{"compound": "cubic gallium monophosphide", "lab value": "longitudinal speed of sound = 6.32 km/s (298 K), transverse speed of sound = 3.75 km/s, Debye temperature = 446 K (sphalerite)", "method": "LDA", "isotropic aggregate VP [km s⁻¹]": 6.245, "polycrystalline shear wave velocity [km s⁻¹]": 3.648, "θD from elastic constants [K]": 445.9}
{"compound": "La3YO6", "space_group": "P3m1", "system": "neutral V_{O} (site 3 of 6), periodic cell with 30 atoms", "method": "HSE06@PBE", "calculated largest energy gap near the Fermi level [eV]": 3.696, "calculated HOMO-LUMO gap [eV]": 1.489}
{"compound": "Mo4GaSe8", "space_group": "F-43m", "system": "(001) surface, 5.1 Å film", "method": "PBEsol", "WF [eV]": 4.77}
{"compound": "Zn2SO", "space_group": "P-4m2", "lab value": "ZnO0.5S0.5 (alloy): band gap = 2.6 eV (film)", "method": "PBEsol+D3", "calculated Eg [eV]": 0.79}